DFT results

Task: estimate the DFT (r2SCAN) result for the (112) surface plane of NbMnP (space group Pnma).
Answer: work function 4.18 eV

Q: What does DFT-PBEsol give for the (211) surface plane of Ti2CuGa (space group P4/mmm)?
A: The surface energy is 2.07 J/m2.

Q: What does hybrid DFT (HSE06) give for SrPb7Ti8O24 (space group Pm-3m)?
A: The formation energy is -2.45 eV/atom.

Task: estimate the DFT (r2SCAN) result for holmium scandate (HoScO3) (space group Pnma).
Answer: elongation of the equilibrium shape 1.03, flatness of the equilibrium shape 1.05, share of the equilibrium shape on its main form of face 64 %, mean surface energy of the equilibrium shape 1.42 J/m², formation energy of a 5 nm particle -3.747 eV per atom and sphericity of the equilibrium shape 0.926

Q: What does DFT (r2SCAN) give for the (100) surface of Ti5Os (space group Cmmm)?
A: The work function is 4.47 eV.

Q: What does DFT (r2SCAN) give for the (201) surface plane of LiRu2O6 (space group P4_2/mnm)?
A: The surface energy is 0.75 J/m2.

Experimentally, Ca3V2O8 (II, trigonal, R3c) has a density of 3.172 g/cm³.
Q: What does r2SCAN+U give for calcium orthovanadate (Ca3V2O8) (space group C2/m)?
A: The density is 3.46 g/cm³ and the energy above competing phases is 1 meV/atom.

Task: estimate the DFT (r2SCAN) result for the (210) surface of Ba3GaO (space group Pm-3m) (remark: perhaps lowered by a distortion).
Answer: surface energy 0.46 J/m2

Q: What does hybrid DFT (HSE06) give for Ga2SnTe4 (space group I-4)?
A: The calculated band gap is 0.82 eV.

Q: What does r2SCAN+rVV10 give for iron diboride (FeB2) (space group Pnma)?
A: The shear modulus is 258 GPa and the Young's modulus is 615 GPa.

Task: estimate the DFT (r2SCAN) result for BaAg2SnS4 (space group I222).
Answer: bulk modulus 38 GPa

Task: estimate the hybrid DFT (HSE06) result for Sr6P3N (space group R-3).
Answer: calculated least direct gap 1.80 eV, calculated band gap with spin-orbit coupling 1.58 eV, density 3.33 g/cm³ and energy above competing phases 36 meV/atom